DFT results

DFT-HSE06 run on monoclinic HfO₂, Si_{Hf} center, net spin 0 μB at charge 0 and 1 μB at charge -1, in a metastable form at charge 0 (remark: one vibration describes it poorly; the host also self-traps holes; such values missed their lab check) finished: emission width at 0 K (hole capture at charge -1) = 0.43 eV